tetragonal CdMg₂O₄Zn (space group P4/mmm, tetragonal), under 6 GPa | PET-MAD-S 1.6 (machine-learned potential) (remark: without LO-TO splitting) | top zone-centre optical mode 612 cm-1
Ba2LaNbO6 (space group C2/m) | GW (G₀W₀@PBE) | theoretical smallest direct gap 4.505 eV
CaCd2P2 (space group P-3m1) | r2SCAN | electron effective mass m* 0.16 m_0
δ′-niobium nitride, ε_biax = -2% in the (10-10) plane | PBE | density of electronic states g(E) within roughly 0.2 eV on either side of the Fermi level 0.199 states/eV per atom | ⟨vF⟩ 5.108 10⁵ m/s
trigonal AlGaIn₂O₄ (space group P-31m, trigonal), ε_biax = -0.5% in the (0001) plane | PBE | strain energy 0.813 meV/atom | mean biaxial stress (tension positive) -1.717 GPa
orthorhombic AlB₃N₄ (space group Imm2, orthorhombic), under 6 GPa | PBE+D3(BJ) | electron effective mass m* 0.45 m_0
monoclinic FeLiO₄Pd₂ (space group C2/m, monoclinic), ε_biax = +1% in the (010) plane | PBE | first-shell O bond distance (max.) 2.035 Å | out-of-plane strain normal to (010) -0.675 %
monoclinic CoPt₂RuSi₈ (space group P2/m, monoclinic) | PET-OMat-S (machine-learned potential) | Voigt–Reuss–Hill shear modulus 34.47 GPa | E_VRH 96.04 GPa